Calculated properties

We ran PBEsol on ordered ReSe0.5Te1.5 (P3m1) (remark: doubtful) and found that its net magnetic moment μ is 0.13 μB per atom.